Simulation summary

compound & system & theory & in-plane transverse strain [%] \\
\hline
Ta$_2$PdSe$_6$ & sheet, -0.8% in-plane uniaxial strain perpendicular to the shortest lattice vector & PBEsol & 0.105 \\
GeSe & sheet, +1.5% uniaxial strain along a shortest lattice vector & PBEsol & -1.111 \\
W2Se3Te & sheet, -1.5% uniaxial strain in its plane, at right angles to a shortest lattice vector & PBEsol & 0.263 \\
NbW$_2$S$_6$ & sheet, uniaxial strain of -1.2% parallel to the shortest primitive vector & LDA & 0.256 \\